a mean-field microkinetic model on RPBE//rev-vdW-DF2 (worse than guessing on published processes) predicts that thermal ALD of Ni on Ni(111) from Ni(EtCp)2, then CH3CH2I, then H2 (doses: 10 Pa for 2 s then 100 Pa for 10 s then 100 Pa for 10 s, with 5 s purges) (remark: this model missed its lab check; the model has no sink for the precursor's carbon, so any that stays limits growth; no growth of Ni; that may be false, as this functional puts deposition too far uphill) has a net Ni GPC at 100 °C of 0.00 atoms/nm², a net Ni GPC at 200 °C of 0.00 atoms/nm², a net Ni GPC at 300 °C of 0.00 atoms/nm² and a net Ni GPC at 400 °C of 0.00 atoms/nm².